Simulation summary

crystal  case  method  zero-point correction to the co-adsorption energy of both molecules before reaction [eV]  ZPE correction to the reaction energy from separated reactants to separated products [eV]
α-cristobalite SiO2(101) with a single-silanol density of 4.9 nm⁻²  reaction O-SiCl3* + H2O + pyridine → O-SiCl2(OH)* + pyridine·HCl (co-reactant's ligand exchange; following O-H* + SiCl4 → O-SiCl3* + HCl; the grafted Si is bonded to one O of the surface), 1.63 nm² surface cell  r2SCAN+rVV10  0.16  0.00